Q: What does DFT-r2SCAN give for the (101) surface of Al3Zr5 (I4/mcm) (Zr-terminated, with Al beneath)?
A: The Zr surface-atom displacement along the outward normal, referenced to the slab center is -0.31 Å.

Task: estimate the DFT-r2SCAN result for the (11-1) surface of Ca2GeIr2 (C2/c) (Ca-terminated, with Ge beneath).
Answer: Ca surface-atom displacement along the outward normal, referenced to the slab center -0.04 Å